Simulation summary

1. otherwise H-covered Si(001)-2×1 with rebonded SB steps, reaction SiHCl3(g) → SiHCl2* + Cl* (dissociative adsorption) at the two atoms of the upper terrace's last dimer (bare Si and bare Si), 4.73 nm² cell: rev-vdW-DF2//r²SCAN+rVV10 (remark: not checked against measurements; a bare dimer is flat rather than buckled in some state) adsorption energy before reaction (negative if bound) -0.32 eV, energy of the product relative to the separated reactants -2.22 eV
2. α-cristobalite SiO₂(101) with 4.9 single Si-OH groups per nm², reaction O-Hf(C5H5)(NMe2)2* + O3 → O-Hf(NMe2)2(C5H5O3)* (oxidant's insertion; following O-H* + HfCp(NMe2)3 → O-Hf(C5H5)(NMe2)2* + HNMe2; the grafted Hf is bonded to one O of the surface), 1.63 nm² surface cell: rev-vdW-DF2//r²SCAN+rVV10 (remark: not checked against measurements; an electron probably moves on adsorption; its electronic state is in doubt; the surface has already gained unpaired spins) adsorption energy before reaction (negative if bound) -0.58 eV